## PdAg₂Cu₃Sn₂ (Pm, #6)
LDA+SOC results
density of states N(E) averaged over approximately EF ± 0.2 eV: 0.317 states/eV per atom

## beta′-TaRu
DFT-PBE results
density of states N(E) averaged over approximately EF ± 0.2 eV: 1.012 states/eV per atom
mean Fermi velocity ⟨vF⟩: 4.783 10⁵ m/s

## C15 ZrV₂ (Fd3̄m, #227), (001) in-plane biaxial strain of +2.4%, no out-of-plane cell relaxation
DFT-PBEsol results
density of states N(E) averaged over approximately EF ± 0.2 eV: 2.126 states/eV per atom
E_strain: 17.62 meV/atom
mean biaxial stress (tension positive): 6.656 GPa

## Mn₂NiAuSb₂ (R3m, #160), at 6 GPa
DFT-PBEsol results
density of states N(E) averaged over approximately EF ± 0.2 eV: 0.336 states/eV per atom
spin polarization near the Fermi level: 4.95 %
maximum atom-resolved spin moment: 3.771 μ_B